[rMS-RPBEl] tetragonal Ni6Ga4MgAl (space group I4/mmm, #139): density of states within about 0.4 eV of the Fermi level = 0.510 states/eV per atom
[SG4] monoclinic Ag3Zn2 (space group C2/m, #12): density of states within about 0.4 eV of the Fermi level = 0.254 states/eV per atom
[GGA-PBEsol] body-centered cubic Mo: density of states within about 0.4 eV of the Fermi level = 0.645 states/eV per atom, shear modulus (Hill average) = 126.3 GPa, Young's modulus (Hill average) = 329.4 GPa, elastic constant C11 = 494.5 GPa, elastic constant C12 = 173.3 GPa, elastic constant C44 = 107.4 GPa [experimental value: shear modulus 125 GPa (bcc, polycrystal), Young's modulus 324 GPa (bcc, 298 K), C11 463.7 GPa (bcc, 298 K), C12 168 GPa (single crystal, 298 K), C44 111 GPa (single crystal, 298 K)]
[GFN1-xTB (tight binding)] monoclinic ordered Zr2Se0.5S0.5 (space group C2/m, #12): density of states within about 0.4 eV of the Fermi level = 4.199 states/eV per atom, energy of mixing from Zr2S and Zr2Se in the P63/mmc structure = -5.767 meV/atom